A Sr-for-K substitution in B2K2S7 in No. 2 (1 in 8) was studied in HSE06 hybrid DFT, where its lattice parameter along the a axis equals 6.829 Å, its lattice parameter b equals 8.189 Å, its lattice parameter c equals 10.59 Å, its average distance from the dopant site to its 10 nearest neighbors equals 3.308 Å and its relative change in volume per atom equals -1.409 %.

Within PBEsol+DMFT, HfTa3Nb2N6 in P3m1 is found to have a largest long-lived d-shell local moment in the paramagnetic state of 0.032 μ_B and a largest unscreened (instantaneous) d-shell local moment of 1.569 μ_B.

A Mo-for-W substitution in O3W in No. 57 (1 in 8) was studied in PBE0, where its theoretical largest eigenvalue gap in the neighborhood of the Fermi level equals 3.395 eV and its theoretical E_LUMO − E_HOMO equals 3.395 eV. Experiment gives undoped O3W (phase not stated) a band gap of 2.8 eV (indirect, approximate).

MnNi2Re5Si8Y4 in No. 121 was studied in vdW-DF2, where its magnetization M equals 0.1 Bohr magnetons per atom.